First-principles data

- In2Se in Cmcm, orthorhombic: optB86b-vdW (remark: doubtful: it includes the strain energy of another functional's geometry) E_f -0.31 eV per atom
- In5P3S3 in Pmm2, orthorhombic: DFT (PBEsol) E_f -0.35 eV per atom
- PbWF6 in Fm-3m, cubic, in the CaWF6 lattice: PET-MAD-S 1.6 (machine-learned potential) minimum optical phonon frequency ω_min at the Γ point (imaginary modes negative) -113.4 cm⁻¹
- PdAuAgIn2 in P3m1, trigonal: DFT (PBEsol) (remark: without LO-TO splitting) top zone-centre optical mode 177 cm⁻¹
- MgTiFe4 in F-43m: hybrid DFT (HSE06) (remark: doubtful) near-Fermi-level density of states (DOS, window half-width ≈ 0.2 eV) 0.570 states/eV per atom, spin polarisation near the Fermi level -59.28 %, maximum spin magnetic moment on a single atom 2.774 μ_B
- TiTa2W3 in P-3m1, trigonal: WC near-Fermi-level density of states (DOS, window half-width ≈ 0.2 eV) 1.060 states/eV per atom
- K2MgGeTe4 in I-42m: hybrid DFT (HSE06) E_f -0.82 eV per atom
- Na2BaSrSb2 in P-4m2: r2SCAN+D3(BJ) static dielectric constant 9.5
- ordered Zn0.5Cd0.5P2 in Pc, monoclinic, under +1.5% shear between [010] and [001]: HISS computed VBM–CBM gap 2.42 eV
- SrAg2AlGe in Imm2: r2SCAN+SOC (remark: doubtful: it includes the strain energy of another functional's geometry) E_f -0.34 eV per atom
- PdAuZn10 in C2/m, monoclinic: DFT (PBEsol) (remark: without LO-TO splitting) top zone-centre optical mode 210 cm⁻¹
- half-Heusler MgPtSb in F-43m, cubic: DFT (PBEsol) average volume per atom 20.6 Å3/atom
- YFeB2O6 in R-3, rhombohedral: LDA+U (remark: not the ground state) maximum spin magnetic moment on a single atom 4.307 μ_B
- PGaSO6 in P312, trigonal: r2SCAN+D3(BJ) effective mass of electrons 0.54 m_e
- FeCo2AlC in P4/mmm, -1% biaxial strain in the (100) plane: hybrid DFT (HSE06) magnetic moment per atom 1.00 μB per atom
- NbMoRuPt in Pmmm, orthorhombic: r2SCAN+SOC near-Fermi-level density of states (DOS, window half-width ≈ 0.2 eV) 0.709 states/eV per atom, avg. Fermi velocity v_F 5.868 10⁵ m/s
- ordered WTa0.5Nb0.5C2 in Pmmm, orthorhombic: PET-OMAD-S (machine-learned potential) bulk modulus B 325 GPa
- CuHg2InSe4 in I-4, tetragonal, +1% biaxial strain parallel to (001), zero out-of-plane strain: hybrid DFT (HSE06) computed VBM–CBM gap 0.25 eV
- CsK2OCl in P4/mbm, tetragonal: DFT (r2SCAN) elastic tensor component C13 9.31 GPa, elastic tensor component C33 45.25 GPa, elastic tensor component C44 8.01 GPa, Hill-averaged Poisson ratio 0.267, polycrystalline longitudinal elastic wave velocity v_l 3.433 km/s, speed of sound (shear waves, polycrystal) 1.935 km/s
- ordered Cd0.8Hg0.2S0.6Te0.4 in R3m, rhombohedral, under +6.75% shear between [11-20] and [1-100]: DFT (r2SCAN) E_strained − E_unstrained 7.261 meV atom⁻¹, shear component of the stress tensor 1.200 GPa
- NbS in Cmcm: MS-PBEl near-Fermi-level density of states (DOS, window half-width ≈ 0.4 eV) 0.610 states/eV per atom
- LuGaF6 in R-3, rhombohedral: DFT (r2SCAN) minimum optical phonon frequency ω_min at the Γ point (imaginary modes negative) 99.48 cm⁻¹, average electronic part of the relative permittivity 2.109, directionally averaged long-wavelength refractive index 1.452, extraordinary minus ordinary refractive index 0.008
- Hf2N2S in P-3m1, trigonal, uniaxially strained by +2.25% along [0001], zero transverse strain: vdW-DF-cx E_strained − E_unstrained 5.902 meV atom⁻¹, longitudinal stress in uniaxial tension (+) or compression (−) 5.902 GPa
- MgCdZnSe3 in Imm2, orthorhombic: DFT (r2SCAN) average volume per atom 25.9 Å3/atom
- Ba2PdH4 in I4/mmm, tetragonal: SCAN computed VBM–CBM gap 1.78 eV
- CaZn2Cu4 in I4/mmm, tetragonal: PET-OMAD-S (machine-learned potential) (remark: without LO-TO splitting) top zone-centre optical mode 267 cm⁻¹
- CaPtSi in P4/nmm, tetragonal: MACE-MPA-0 (machine-learned potential) (remark: without LO-TO splitting) top zone-centre optical mode 269 cm⁻¹
- AgCuGa2O4 in P-6m2, hexagonal: r2SCANh computed E_g (direct) 2.569 eV
- RuNi in Pmmn, orthorhombic: r2SCAN+SOC average volume per atom 12.1 Å3/atom
- Y2SnS in R-3m, rhombohedral: PET-OMAD-S (machine-learned potential) E_f -1.44 eV per atom
- Rb3SbSe4 in I-43m: DFT (LDA) E_f -0.84 eV per atom
- NbVN2 in Pmm2, orthorhombic, 1/1 superlattice: rMS-RPBEl E_f -0.99 eV per atom